ωB97X-D3(BJ) predicts that gaseous Ru(CO)4(CNMe)⁻ (doublet, in loosely held pieces, anion of: tetracarbonyl(methyl isocyanide)ruthenium) has a zero-point energy EZP of 2.120 eV. ωB97X-D3(BJ) predicts that gaseous ZnCl(StBu)⁻ (doublet, anion of: (tert-butanethiolato)chlorozinc) has a zero-point energy EZP of 3.396 eV. ωB97X-D3(BJ) predicts that gaseous HfCp2(OMe)⁺ (singlet, cation of: bis(cyclopentadienyl)(methoxo)hafnium) has a zero-point energy EZP of 5.789 eV. ωB97X-D3(BJ) gives gaseous MnBr(CO)5⁺ (doublet, cation of: bromopentacarbonylmanganese) (remark: a ground state's spin is unsure) a zero-point energy EZP of 1.166 eV. ωB97X-D3(BJ) gives gaseous Si(NH2)2⁺ (doublet, cation of: diamidosilicon) a zero-point energy EZP of 1.427 eV, a lowest harmonic vibrational wavenumber of 154 cm-1 and a highest harmonic frequency of 3654 cm-1. ωB97X-D3(BJ) predicts that gaseous Si(allyl)H3⁺ (doublet, cation of: (allyl)silane) has a zero-point energy EZP of 2.583 eV. ωB97X-D3(BJ) gives gaseous Mo(CO)2(PH3)⁻ (doublet, anion of: dicarbonyl(phosphine)molybdenum) a zero-point energy EZP of 1.214 eV. ωB97X-D3(BJ) predicts that gaseous PH2Cl⁻ (doublet, anion of: chlorophosphine) has a zero-point energy EZP of 0.429 eV. ωB97X-D3(BJ) gives gaseous BMe(NMe2)⁺ (singlet, cation of: (dimethylamido)(methyl)boron) a zero-point energy EZP of 3.356 eV. ωB97X-D3(BJ) predicts that gaseous Cu(CO)2⁻ (triplet, anion of: dicarbonylcopper) has a zero-point energy EZP of 0.382 eV, a lowest harmonic vibrational wavenumber of 73 cm-1 and a highest harmonic frequency of 1909 cm-1. ωB97X-D3(BJ) gives gaseous SiH2(NCMe) (name: (acetonitrile)dihydridosilicon) a zero-point energy EZP of 1.701 eV. ωB97X-D3(BJ) predicts that gaseous HfCpF2 (name: (cyclopentadienyl)difluorohafnium) has a zero-point energy EZP of 2.402 eV. ωB97X-D3(BJ) predicts that gaseous GeH3(NiPr2) (name: (diisopropylamino)germane) has a zero-point energy EZP of 5.991 eV. ωB97X-D3(BJ) predicts that gaseous SiClI3 (name: chlorotriiodosilane) has a zero-point energy EZP of 0.140 eV, a lowest harmonic vibrational wavenumber of 71 cm-1 and a highest harmonic frequency of 587 cm-1. ωB97X-D3(BJ) predicts that gaseous Mo(acac)⁺ (quintet, cation of: (acetylacetonato)molybdenum) has a zero-point energy EZP of 3.088 eV. ωB97X-D3(BJ) gives gaseous PH2Cl (name: chlorophosphine) a zero-point energy EZP of 0.515 eV. ωB97X-D3(BJ) predicts that gaseous GaCl3(CO) (name: carbonyltrichlorogallium) has a zero-point energy EZP of 0.300 eV, a lowest harmonic vibrational wavenumber of 55 cm-1 and a highest harmonic frequency of 2316 cm-1. ωB97X-D3(BJ) gives gaseous PdO(OH) (name: hydroxooxopalladium) a zero-point energy EZP of 0.384 eV. ωB97X-D3(BJ) predicts that gaseous SiF2I⁻ (singlet, anion of: difluoroiodosilyl radical) has a zero-point energy EZP of 0.150 eV. ωB97X-D3(BJ) predicts that gaseous Co(O2CH)⁺ (quartet, cation of: (formato)cobalt) has a zero-point energy EZP of 0.650 eV, a lowest harmonic vibrational wavenumber of 355 cm-1 and a highest harmonic frequency of 3175 cm-1. ωB97X-D3(BJ) gives gaseous dmbd (name: 2,3-dimethyl-1,3-butadiene) a zero-point energy EZP of 3.890 eV. ωB97X-D3(BJ) gives gaseous Zr(NH2)2(NMe2)⁺ (singlet, cation of: diamido(dimethylamido)zirconium) a zero-point energy EZP of 3.608 eV. ωB97X-D3(BJ) gives gaseous AlMe2(OH2)⁻ (singlet, in loosely held pieces, anion of: aquadimethylaluminium) a zero-point energy EZP of 2.489 eV. ωB97X-D3(BJ) gives gaseous MoOCl(OEt)⁺ (doublet, cation of: chloro(ethoxo)oxomolybdenum) a zero-point energy EZP of 2.056 eV. ωB97X-D3(BJ) predicts that gaseous GeMe3(OPh)⁺ (doublet, cation of: trimethyl(phenoxy)germane) has a zero-point energy EZP of 5.603 eV. ωB97X-D3(BJ) predicts that gaseous W(NO)⁻ (triplet, anion of: nitrosyltungsten) (remark: a ground state's spin is unsure) has a zero-point energy EZP of 0.177 eV. ωB97X-D3(BJ) predicts that gaseous HSCH2CH2SH⁺ (doublet, cation of: 1,2-ethanedithiol) has a zero-point energy EZP of 2.106 eV. ωB97X-D3(BJ) predicts that gaseous SnMe2(OMe)⁻ (singlet, anion of: methoxodimethyltin) has a zero-point energy EZP of 3.004 eV. ωB97X-D3(BJ) gives gaseous GeMe2(NH2) (name: amidodimethylgermanium) a zero-point energy EZP of 2.690 eV. ωB97X-D3(BJ) predicts that gaseous MoCpH(CO)2⁻ (doublet, anion of: dicarbonyl(cyclopentadienyl)hydridomolybdenum) has a zero-point energy EZP of 2.885 eV. ωB97X-D3(BJ) predicts that gaseous GaF3(thf)⁺ (doublet, in loosely held pieces, cation of: trifluoro(tetrahydrofuran)gallium) has a zero-point energy EZP of 3.315 eV. ωB97X-D3(BJ) gives gaseous GeCl2I2⁺ (doublet, cation of: dichlorodiiodogermane) a zero-point energy EZP of 0.125 eV, a lowest harmonic vibrational wavenumber of 76 cm-1 and a highest harmonic frequency of 522 cm-1.